r2SCAN+rVV10 gives a surface Ru atom (bonded to 9 Ru, and to Mo of the adsorbate; 1.2 Å below the adsorbate-free surface's top heavy atom) beside reacted Mo(C6H6)2 (split into C6H6Mo (on O and Ru) and C6H6 (with no bond to the surface)) on (0001) face of ruthenium with 25% of its hcp hollows filled by oxygen in a 2×2 superstructure (0.99 nm⁻² coverage) (remark: other products may be lower) a shortest Ru–Ru bond of 2.57 angstrom, a longest Ru-Ru bond distance of 2.81 angstrom and an interatomic distance of the Ru-Mo bond (substrate to adsorbate) of 2.52 angstrom.
ωB97M-V//r2SCAN+rVV10 gives C2H4 adsorbed on bare anatase TiO2(101) (coverage 0.86 per nm², intact) an energy of adsorption, negative when adsorption is favorable of -0.59 eV.